Calculated properties

MgO (space group Fm-3m), Al on Mg's site next to B on Mg's site, charge +1, spin 1/2, about Cs symmetry, nucleus: Mg with 6 O at 2.04 to 2.12 Å and 1 B at 2.53 Å, 2.53 Å from the atom with the most spin / HSE06 hybrid DFT / CQ(²⁵Mg) -1.53 MHz / asymmetry parameter η 0.35 / net unpaired spin inside the atomic Voronoi polyhedron 0.006 electrons / PAW-sphere s spin population of the atom 0.002 electrons
theta-Al2O3, hydrogen interstitial next to substitutional magnesium on the aluminum site (H_i–Mg_Al), charge -1, spin 1/2, on the Al site with 6 O at a mean 1.93 Å, about C1 symmetry, nucleus: Mg with 6 O at 1.97 to 2.12 Å, part of the defect, 2.52 Å from the atom with the most spin / HSE06 hybrid DFT (remark: this charge is never the stable one) / CQ(²⁵Mg) 5.57 MHz / asymmetry parameter η 0.56 / net unpaired spin inside the atomic Voronoi polyhedron -0.002 electrons